Task: estimate the r²SCAN+rVV10 result for a free-standing (100) slab of monoclinic (P21/c) HfO2 with 6 cation layers (27 Å² surface cell, 1 × (one O swapped for 2 F) on each of the top and bottom faces) (remark: not checked against measurements).
Answer: average cation–F bond length for surface F coordinated to 1 cation 1.90 Å, mean QTAIM charge of surface fluorine bonded to 1 cation -0.68 e, mean bond length of surface fluorine with 2 cation neighbours 2.09 Å, avg. Bader charge of surface F (CN = 2) -0.73 e, mean bond length of surface oxygen with 2 cation neighbours 1.95 Å and avg. Bader charge of surface O (CN = 2) -1.19 e

Task: estimate the r²SCAN+rVV10 result for a T-phase (P42/nmc) ZrO2 (101) film with 8 layers of metal ions and vacuum on both sides (hkl in the 3.6 × 3.6 × 5.2 Å cell setting, O → 2 F substitution at a coverage of 4 per 45 Å² on each surface) (remark: not checked against measurements; it may have no barrier to the lower form; only metastable).
Answer: mean bond length of F bound to 1 cation (at the face with the lower vacuum level) 1.90 Å, mean Bader charge of F bound to 1 cation (at the face with the lower vacuum level) -0.66 e, mean cation–F bond length for 2-coordinate F on the lower-vacuum-level side 2.14 Å, average QTAIM atomic charge of F coordinated to 2 cations at the surface with the lower vacuum level -0.75 e, mean cation–F bond length for 3-coordinate F on the lower-vacuum-level side 2.22 Å and average QTAIM atomic charge of F coordinated to 3 cations at the surface with the lower vacuum level -0.78 e

Q: What does r²SCAN+rVV10 give for a free-standing (111) slab of polar orthorhombic (Pca21) Hf0.5Zr0.5O2 with 2 cation layers (spontaneous polarization along c, Hf and Zr on alternating atomic planes, 1 F⁻ per 45 Å² added at the positive surface with an equal number of O exchanged for F at the negative one) (remark: not checked against measurements)?
A: The mean bond length of F bound to 1 cation (at the polarization's positive face) is 1.93 Å, the mean Bader charge of F bound to 1 cation (at the polarization's positive face) is -0.71 e, the average bond length d_avg of O coordinated to 2 metal atoms at the surface with positive polarization charge is 1.98 Å, the mean Bader charge qB of μ_2-O at the surface on the positive side of the polarization is -1.23 e, the average bond length d_avg of O coordinated to 3 metal atoms at the surface with positive polarization charge is 2.16 Å and the mean Bader charge qB of μ_3-O at the surface on the positive side of the polarization is -1.32 e.